Simulation summary

Q: What does r2SCAN give for the (010) SrCO3 surface (P2_1/m, no. 11) (slab thickness = 7.6 Å)?
A: The specific surface energy is 0.79 J/m².

Q: What does SevenNet-0 (machine-learned potential) give for Sb replacing P in LaRhP (I4_1md, no. 109) (1/10 substitution)?
A: The substitutional energy is 0.95 eV.

Task: estimate the LDA result for BiIn2SbTe6 (Cm, no. 8).
Answer: computed occupied-unoccupied gap 0.000 eV

Task: estimate the PBEsol result for Sc5AsTe5 (C2/m, no. 12) (remark: without LO-TO splitting).
Answer: ω_max(Γ) 249 1/cm

Q: What does PBEsol give for Ca replacing Ba in Ba2SrMgO (P4/mmm, no. 123) (1/12 substitution)?
A: The electronic density of states near the Fermi level (within about 0.4 eV) is 0.776 states/eV per atom.

Q: What does r2SCAN+D3(BJ) give for the (110) Ca2ZnGa6 surface (C2/m, no. 12) (slab thickness = 20.1 Å) (remark: doubtful: it includes the strain energy of another functional's geometry)?
A: The specific surface energy is 1.05 J/m².

Q: What does r2SCAN give for neutral interstitial C in Nb3TiC2Ge2 (P3m1, no. 156) (supercell size: 32 atoms)?
A: The displacement d_max of the most displaced host atom is 0.115 Å.

Q: What does LDA give for the neutral La vacancy in CaLaN4 (C2, no. 5) (supercell size: 24 atoms)?
A: The electronic density of states near the Fermi level (within about 0.4 eV) is 0.421 states/eV per atom.

Task: estimate the MACE-MPA-0 (machine-learned potential) result for the neutral Ga vacancy (7-fold site) in HfV6Ga6 (Immm, no. 71) (26 atoms per supercell, pure elements as reference).
Answer: formation enthalpy 2.58 eV

Q: What does PBEsol give for a neutral W-on-Ti antisite (14-fold site) in Ti2V5W5 (P3m1) (36-atom cell, from the pure elements)?
A: The formation enthalpy is -0.22 eV.

Task: estimate the PBEsol result for CoAuAgSn2 (P3m1, no. 156).
Answer: isotropic aggregate VS 1.400 km s⁻¹ and Debye characteristic temperature from elastic data 178.3 K

Task: estimate the optB88-vdW result for the (100) Co3Ga2Ge2 surface (Immm, no. 71) (slab thickness = 5.8 Å) (remark: doubtful: it includes the strain energy of another functional's geometry).
Answer: specific surface energy 1.07 J/m²

Task: estimate the r2SCAN+D4 result for the neutral P vacancy in AlPO4 (Cmcm, no. 63) (supercell size: 48 atoms).
Answer: total magnetization of the cell 5 μ_B and largest on-site spin moment 1.269 μ_B

Task: estimate the BEEF-vdW result for the (110) Sc3CoZn2 surface (P4/mmm, no. 123) (slab thickness = 4.5 Å).
Answer: net magnetic moment μ 0.01 μ_B/atom

Task: estimate the PET-OMat-S (machine-learned potential) result for neutral interstitial Te in MnTe2 (Cmcm, no. 63) (Mn-rich case, periodic cell with 24 atoms) (remark: doubtful: it includes the strain energy of another functional's geometry).
Answer: formation enthalpy 2.14 eV

Q: What does r2SCAN give for BeCd4Se5 (I-4, no. 82)?
A: The volume per atom is 26.0 Å3/atom.

Q: What does HSE06 give for the (010) HfCoSi surface (Pnma, no. 62) (slab thickness = 5.7 Å)?
A: The computed electronic band gap is 0.00 eV.

Task: estimate the PET-OMAD-S (machine-learned potential) result for the (10-11) IrRh4 surface (R-3m, no. 166) (slab thickness = 4.6 Å).
Answer: specific surface energy 2.55 J/m²

Task: estimate the r2SCAN result for the (110) surface of CoPt8 (I4/mmm) (17.5 Å film) (remark: doubtful: the cells may be in different spin or electronic states, so their differences needn't come from the stated change).
Answer: vacuum work function 5.61 eV

Task: estimate the r2SCAN result for the (001) AuAg2Sn4 surface (C2/m, no. 12) (slab thickness = 16.6 Å).
Answer: vacuum work function 4.17 eV

Q: What does r2SCAN give for the (100) TaAsO5 surface (P4/n, no. 85) (slab thickness = 10.0 Å)?
A: The computed electronic band gap is 2.81 eV.

Q: What does HSE06 give for La5Ge2Sb (Fmmm, no. 69)?
A: The electronic density of states near the Fermi level (within about 0.4 eV) is 0.978 states/eV per atom.

Task: estimate the BEEF-vdW result for a nanosheet of Zr3TaS8 (R-3m, no. 166) (thickness of 2 layers).
Answer: electronic density of states near the Fermi level (within about 0.2 eV) 0.374 states/eV per atom

Q: What does DD-r2SCANH give for the neutral I vacancy (site 2 of 4) in TlAlI4 (P2_1/c, no. 14) (supercell size: 24 atoms)?
A: The computed widest band gap in the vicinity of the Fermi level is 2.907 eV, the computed occupied-unoccupied gap is 2.907 eV, the total magnetization of the cell is 1 μ_B and the largest on-site spin moment is 0.324 μ_B.

Q: What does HSE06+D3 give for FeTaNbS6 (P1, no. 1)?
A: The computed electronic band gap is 1.88 eV.

Task: estimate the HSE06 result for the neutral Ag vacancy in Rb2AgAuH6 (I4/mmm, no. 139) (40 atoms per supercell, pure elements as reference) (remark: doubtful: it includes the strain energy of another functional's geometry).
Answer: formation enthalpy 1.69 eV

Task: estimate the PBEsol result for Ca4Co3NiO4 (Fmmm, no. 69).
Answer: crystallographic density Dx 4.523 g/cm^3, ⟨dNN⟩ 1.998 Å, cell parameter a 7.102 Å, b 7.131 Å, c-axis lattice parameter 13.33 Å and mean separation ⟨d⟩ between nickel and its 2 closest neighbors 1.788 Å

Q: What does HSE06 give for GaBPAs (R3m, no. 160) (biaxially strained by -1.2% in the ordered crystal's own (0001) plane)?
A: The computed widest band gap in the vicinity of the Fermi level is 1.253 eV and the computed occupied-unoccupied gap is 1.253 eV.

Task: estimate the HSE06 result for the (100) Ti3InN surface (C2/m, no. 12) (slab thickness = 17.7 Å).
Answer: electronic density of states near the Fermi level (within about 0.2 eV) 0.491 states/eV per atom

Q: What does r2SCAN give for ScNbFeSi2 (C2/m)?
A: The mean separation ⟨d⟩ between silicon and its 9 closest neighbors is 2.608 Å.

Task: estimate the r2SCAN result for the neutral Co vacancy in CoMoP2 (P6_3/mmc, no. 194) (supercell size: 32 atoms).
Answer: electronic density of states near the Fermi level (within about 0.4 eV) 0.352 states/eV per atom

Task: estimate the r2SCAN result for the (10-10) Zr3IrNi2Zn3 surface (P-62m, no. 189) (slab thickness = 18.3 Å).
Answer: ⟨dNN⟩ 2.578 Å, distance between the top and bottom atomic planes of the slab 16.65 Å and smallest interatomic separation 2.478 Å